Computed values

tetragonal Al3 Mn2 Ni1 (P4/mmm) by MACE-MPA-0 (machine-learned potential) => elastic stiffness coefficient c44 117.6 GPa, Poisson's ratio (Hill) 0.270, isotropic aggregate V_P 6.667 km s⁻¹, v_t (polycrystal) 3.740 km s⁻¹, Debye temperature from elastic constants 528.0 K